First-principles data

r²SCAN predicts that the orthorhombic GaSi₄As (100) surface (space group P2₁2₁2₁, No. 19) has a surface energy of 1.22 J/m2.

r²SCAN gives the (510) surface of Y4ZrIr2 (space group C2/c) a surface energy of 1.24 J/m2.

r²SCAN gives the trigonal Cu₂PmBS₄ (112̄2) surface (space group P3₁21, No. 152) a surface energy of 0.61 J/m2.

r2SCAN+rVV10 gives the tetragonal YTlSe₄ (001) surface (space group I4/mcm, No. 140) a surface energy of 0.29 J/m2.

r²SCAN predicts that the (10-13) surface of Cu3Sn2Sb (space group P63/mmc) has a surface energy of 0.76 J/m2.

r²SCAN predicts that the tetragonal In₃CuPd₂Ti₃Li₂ (001) surface (space group I4̄m2, No. 119) (remark: may be polar) has a surface energy of 1.62 J/m2.

r2SCAN+rVV10 gives the (20-25) surface of Co2AlRh3S8 (space group R-3m) a surface energy of 1.42 J/m2.

r2SCAN+rVV10 gives the orthorhombic NbTaAs₂ (103) surface (space group Imm2, No. 44) a surface energy of 2.32 J/m2.

r²SCAN gives the tetragonal Al₃Ni₂Si (101) surface (space group P4̄m2, No. 115) (spin-paired calculation) a surface energy of 1.63 J/m2.

r²SCAN predicts that the rhombohedral Zn₂AuCs (011̄8) surface (space group R3m, No. 160) has a surface energy of 0.47 J/m2.

r2SCAN+rVV10 predicts that the cubic Bi₃Sm (211) surface (space group Pm3̄m, No. 221) has a surface energy of 0.56 J/m2.

r²SCAN gives the orthorhombic Zr₃N₄ (101) surface a surface energy of 1.71 J/m2.

r2SCAN+rVV10 predicts that the rhombohedral SnHgAgBa₄Sb (011̄5) surface (space group R3m, No. 160) has a surface energy of 0.62 J/m2.

r²SCAN predicts that the cubic Co₃Fe₅ (100) surface (space group Im3̄m, No. 229) has a surface energy of 2.92 J/m2.

r²SCAN gives the orthorhombic Sn₂InTeSe₂ (101) surface (space group Imm2, No. 44) a surface energy of 0.22 J/m2.

r2SCAN+rVV10 predicts that the cubic Rb₂GeBr₆ (111) surface (space group Fm3̄m, No. 225) has a surface energy of 0.16 J/m2.

r²SCAN gives the tetragonal Zn₅Pd₆ (107) surface (space group I4/mmm, No. 139) a surface energy of 1.53 J/m2.

r2SCAN+rVV10 gives the trigonal Ge₃SbTe₂ (011̄1) surface (space group P3̄m1, No. 164) a surface energy of 0.44 J/m2.

r²SCAN gives the orthorhombic ZrHfScN₃ (105) surface (space group Imm2, No. 44) a surface energy of 1.96 J/m2.

r²SCAN gives the (100) surface of Cs2GeSi (space group I-4c2) a surface energy of 0.23 J/m2.

r²SCAN predicts that the (100) surface of Mg2Ni4Cr3Mo3O24 (space group Amm2) has a surface energy of 0.85 J/m2.

r2SCAN+U gives the rhombohedral MoWO₃ (011̄2) surface (space group R3c, No. 161) a surface energy of 1.57 J/m2.

r²SCAN gives the cubic GaZr₃N (310) surface (space group Pm3̄m, No. 221) (remark: perhaps lowered by a distortion) a surface energy of 1.60 J/m2.

r²SCAN predicts that the monoclinic NiV₄B₄ (001) surface (space group C2/m, No. 12) (spin-paired calculation) has a surface energy of 3.48 J/m2.